Computed values

r2SCAN+D3(BJ) run on tungsten diselenide (WSe₂) in P2₁/m finished: mean distance d_avg of the 2 nearest atoms from the W site = 2.506 Å